{"compound": "Sc at the Σ9 (221)[1-10] symmetric tilt grain boundary in bcc Mo", "system": "substituting on the most compressed Mo site, one solute atom per 0.89 nm²", "method": "r2SCAN meta-GGA", "remark": "this method missed its lab check", "segregation energy relative to a substitutional site in bulk Mo (negative = favorable segregation) [eV]": 0.60}